Calculated properties

Cd2Hg3Se5 [R3m]; PET-MAD-S 1.6+D3(BJ) (machine-learned potential); formation energy: -0.44 eV per atom
InAl3P2SbAs [Cm]; AM05; formation energy: -0.28 eV per atom